DFT results

crystal, space group, system, method, electron affinity (EA) [eV]
löllingite (FeAs₂), -, "(010) facet, top layer As, then Fe, from the bulk band edges", HSE06, 4.5
ordered Sb₂Se₁.₅S₁.₅(011) surface, #26, "top layer S, then Se, from the bulk band edges", HSE06, 4.6